Simulation summary

compound	space group	functional	remark	formation energy [eV/atom]
TaSi2C3	P3m1	RPA@PBEsol	doubtful: it includes the strain energy of another functional's geometry	-0.03